Calculated properties

amorphous oxide of Ga and Zn in the atomic ratio 1:5, Zn atom (bonded to 4 O; 3.28 Å from the defect) at an O vacancy with one H 2.3 Å away (charge -1; as H on metal; the missing O was bonded to 2 Ga and 1 Zn; the metals nearest to the vacant site are Ga at 1.6 Å, Ga at 1.8 Å, Zn at 2.5 Å, Zn at 2.9 Å and Zn at 3.3 Å) | LAK on r2SCAN geometries (remark: such values missed their lab check; a learned potential made the glass; metals trap two of the electrons, and in HSE06 such forms are almost never as stable as charge +1) | ⁶⁷Zn quadrupole coupling C_Q (eQV_zz/h): 24.2 MHz